First-principles data

Crystal; System; Method; Remark; E_seg relative to the most stable site in bulk Ru (negative if bound) [eV]
O guest atom in an interstitial hole of the asymmetric 70° (10 -6 -4 1)/(8 -6 -2 -9) grain boundary of A3 (hcp) Ru; ML-potential energy ranking 41 of 137 (1 = lowest energy), solute loading 0.99 atoms per nm²; GGA-PBEsol; "not checked against measurements; it moved off that site as it relaxed"; -1.85